r2SCAN run on Zn4S3Te (No. 8), substitutional Cl on the S site (site 5 of 6), 1 in every 12 substituted finished: ΔE_sub = 1.7 eV
r2SCAN run on Y5InGa2 (No. 69), substitutional Hg on the In site, 1 in every 4 substituted finished: ΔE_sub = 0.3 eV